Computed values

Ti2AlN(0001)/Ca2Pt3O8(0001) was studied in r²SCAN+rVV10, where its interfacial dipole equals 1.97 eV.
Within r²SCAN, the 197Au Mössbauer spectrum of tetragonal Ag4Au4Sb [I4/mmm, no. 139] is found to have a Mössbauer quadrupole splitting of gold of -0.29 mm/s, a zz component of the Au electric-field-gradient tensor in its principal axis system of -2.70 ×10²¹ V/m² and a η of the EFG at Au of 0.37.
Within r²SCAN, tetragonal Hf2Rh4Pt2B [I4/mmm, no. 139] is found to have a zz component of the Pt electric-field-gradient tensor in its principal axis system of -8.00 ×10²¹ V/m² and a η of the EFG at Pt of 0.00.
Within r²SCAN+SOC, p-type transport in tetragonal Ta3Ru5B2 [P4/mbm, no. 127] (remark: The undoped crystal's own electrons and holes change the coefficient by 10 μV/K or more up to 10²¹ per cm³ at 300 K, up to 10²¹ at 600 K and up to 10²¹ at 900 K, and the second set's often at heavier doping and lower temperature too. Those values, of which some even have their sign reversed, hang on the overlap, and on giving electrons and holes the same relaxation time. r2SCAN can close a real gap. HSE06 gives these bands no gap) is found to have a Seebeck coefficient at 900 K and a carrier concentration of 1e+18 cm⁻³ of -8 μV/K and a Seebeck coefficient at 900 K and a carrier concentration of 1e+19 cm⁻³ of -8 μV/K.
monoclinic PdPtAu [C2/m, no. 12] was studied in r²SCAN, where its zz component of the Au electric-field-gradient tensor in its principal axis system equals -1.94 ×10²¹ V/m², its η of the EFG at Au equals 0.82, its size of the Au NMR quadrupolar coupling CQ equals 25.6 MHz and its highest NQR transition frequency for Au equals 14.2 MHz.
BaAu2SnSe3S [P1] was studied in r²SCAN+rVV10, where its square root of the per-axis mean-square displacement (MSD) of Ba at 0 K equals 0.048 Å, its square root of the per-axis mean-square displacement (MSD) of Au at 0 K equals 0.042 Å, its square root of the per-axis mean-square displacement (MSD) of Sn at 0 K equals 0.041 Å, its square root of the per-axis mean-square displacement (MSD) of Se at 0 K equals 0.047 Å and its square root of the per-axis mean-square displacement (MSD) of S at 0 K equals 0.057 Å.
monoclinic NiRu2Ir2 [C2/c, no. 15] was studied in r²SCAN, where its zz component of the Ir electric-field-gradient tensor in its principal axis system equals -2.19 ×10²¹ V/m², its η of the EFG at Ir equals 0.70, its size of the Ir NMR quadrupolar coupling CQ equals 43.2 MHz and its highest NQR transition frequency for Ir equals 23.3 MHz.
a Bi2Te2S/zirconium trisulfide van der Waals heterostructure was studied in r²SCAN+rVV10 with HSE06 band edges, where its conduction band discontinuity ΔEc (positive if higher in Bi2Te2S) equals -0.421 eV.
Al on Ti's site in HfTiO4 [P-1] (in the growth that favours it most) was studied in r²SCAN with HSE06 band edges (remark: further charges may be stable), where its formation energy with the Fermi level at midgap equals 0.58 eV.
monoclinic KMgPaTe3 [P2_1/m, no. 11] was studied in r²SCAN+rVV10, where its normalized first moment of the occupied K 3p projected density of states about the VBM equals -15.16 eV, its normalized first moment of the occupied Pa 5f projected density of states about the VBM equals -0.87 eV, its normalized first moment of the occupied Te 5s projected density of states about the VBM equals -11.52 eV and its normalized first moment of the occupied Te 5p projected density of states about the VBM equals -3.08 eV.
SrPd2AuGe [P4/nmm] was studied in r²SCAN, where its η of the EFG at Pd equals 0.58.
Within HSE06+SOC, p-type transport in β-K2Te2 is found to have a Seebeck coefficient at 900 K and a carrier concentration of 1e+21 cm⁻³ of 90 μV/K.